DFT results

formula & symmetry & system & functional & result \\
\hline
rhombohedral Ba2SiAl & R3m, #160 & lattice fixed to that of Ba2GaAl & DFT-r2SCAN & basal-plane ρλ 20.73 10⁻¹⁶ Ω m²; ρ0 × λ (∥ c) 43.15 10⁻¹⁶ Ω m² \\
hexagonal Ba2Zn2SiSn & P-6m2, #187 & - & DFT-PBEsol & basal-plane ρλ 36.08 10⁻¹⁶ Ω m²; ρ0 × λ (∥ c) 116.4 10⁻¹⁶ Ω m²; Poisson's ratio from the Hill-averaged bulk and shear moduli 0.240; longitudinal wave velocity of the polycrystalline aggregate 3.882 km s⁻¹; polycrystalline transverse sound velocity 2.270 km s⁻¹; Debye temperature (elastic) 246.1 K \\
TaTiCN & R3m & - & vdW-DF2 & basal-plane ρλ 7.056 10⁻¹⁶ Ω m²; ρ0 × λ (∥ c) 13.46 10⁻¹⁶ Ω m² \\
tetragonal WCu & P4/mmm, #123 & - & DFT-r2SCAN & basal-plane ρλ 5.240 10⁻¹⁶ Ω m²; ρ0 × λ (∥ c) 9.244 10⁻¹⁶ Ω m² \\
rhombohedral Ti2RhN & R-3m, #166 & - & DFT-r2SCAN & basal-plane ρλ 6.781 10⁻¹⁶ Ω m²; ρ0 × λ (∥ c) 17.19 10⁻¹⁶ Ω m² \\
tetragonal Rh2ZnSi & P4/mmm, #123 & lattice fixed to that of Rh2ZnAl & DFT-PBEsol & basal-plane ρλ 12.24 10⁻¹⁶ Ω m²; ρ0 × λ (∥ c) 23.89 10⁻¹⁶ Ω m² \\
tetragonal Au2Ag & I4/mmm, #139 & - & DFT-r2SCAN & basal-plane ρλ 10.22 10⁻¹⁶ Ω m²; ρ0 × λ (∥ c) 8.970 10⁻¹⁶ Ω m² \\
hexagonal Ti2CuPdGa2 & P-6m2, #187 & - & DFT-PBEsol & basal-plane ρλ 23.55 10⁻¹⁶ Ω m²; ρ0 × λ (∥ c) 4.262 10⁻¹⁶ Ω m²; Poisson's ratio from the Hill-averaged bulk and shear moduli 0.302; longitudinal wave velocity of the polycrystalline aggregate 5.538 km s⁻¹; polycrystalline transverse sound velocity 2.947 km s⁻¹; Debye temperature (elastic) 402.4 K \\
tetragonal Zr3In2Si & P4/mmm, #123 & - & DFT-PBEsol & basal-plane ρλ 11.01 10⁻¹⁶ Ω m²; ρ0 × λ (∥ c) 52.53 10⁻¹⁶ Ω m²; Poisson's ratio from the Hill-averaged bulk and shear moduli 0.379; longitudinal wave velocity of the polycrystalline aggregate 4.501 km s⁻¹; polycrystalline transverse sound velocity 1.988 km s⁻¹; Debye temperature (elastic) 246.5 K \\
tetragonal Mo2Al & I4/mmm, #139 & - & DFT-r2SCAN & basal-plane ρλ 10.30 10⁻¹⁶ Ω m²; ρ0 × λ (∥ c) 7.704 10⁻¹⁶ Ω m² \\
tetragonal LaGaAl3 & I4mm, #107 & - & DFT-PBEsol & basal-plane ρλ 14.56 10⁻¹⁶ Ω m²; ρ0 × λ (∥ c) 10.18 10⁻¹⁶ Ω m²; Poisson's ratio from the Hill-averaged bulk and shear moduli 0.310; longitudinal wave velocity of the polycrystalline aggregate 5.058 km s⁻¹; polycrystalline transverse sound velocity 2.655 km s⁻¹; Debye temperature (elastic) 324.3 K \\
La2AgC & R-3m & - & DFT-r2SCAN & basal-plane ρλ 14.65 10⁻¹⁶ Ω m²; ρ0 × λ (∥ c) 64.28 10⁻¹⁶ Ω m² \\
W & Im-3m & +1% uniaxial strain along [111] & TM & basal-plane ρλ 8.887 10⁻¹⁶ Ω m²; ρ0 × λ (∥ c) 8.995 10⁻¹⁶ Ω m²; energy relative to the unstrained structure 1.502 meV atom⁻¹; uniaxial stress (tension positive) 3.474 GPa \\
cubic Pd & Fm-3m, #225 & ε_[111] = -0.8%, uniaxial & r2SCAN-L & basal-plane ρλ 4.686 10⁻¹⁶ Ω m²; ρ0 × λ (∥ c) 4.254 10⁻¹⁶ Ω m²; energy relative to the unstrained structure 0.321 meV atom⁻¹; uniaxial stress (tension positive) -1.346 GPa \\
trigonal TiCo2P2 & P-3m1, #164 & - & DFT-PBEsol & basal-plane ρλ 12.17 10⁻¹⁶ Ω m²; ρ0 × λ (∥ c) 9.710 10⁻¹⁶ Ω m²; Poisson's ratio from the Hill-averaged bulk and shear moduli 0.303; longitudinal wave velocity of the polycrystalline aggregate 7.173 km s⁻¹; polycrystalline transverse sound velocity 3.815 km s⁻¹; Debye temperature (elastic) 545.2 K \\
trigonal LaSn2 & P-3m1, #164 & lattice fixed to that of SrSn2 & DFT-r2SCAN & basal-plane ρλ 12.21 10⁻¹⁶ Ω m²; ρ0 × λ (∥ c) 12.50 10⁻¹⁶ Ω m² \\